DFT results

* Cl diffusion along the Σ11 (113)[1-10] symmetric tilt grain boundary in bcc Mo: PBEsol (remark: the same calculation in r2SCAN missed its lab check) migration barrier of the Cl interstitial or interstitialcy (along [1-10]) 0.95 eV, migration barrier of the Cl interstitial or interstitialcy (along [33-2]) 3.52 eV